Calculated properties

* TiI4 on bare CoSi2(111) terminated by a Si-Co-Si trilayer, adsorbed without dissociation, 0.91/nm²: rev-vdW-DF2 (remark: partly dissociated, with a bond stretched by over 18%; at best metastable, as a reacted form is lower in r2SCAN+rVV10) length of the shortest adsorbate-to-surface Ti-Co bond 2.40 Å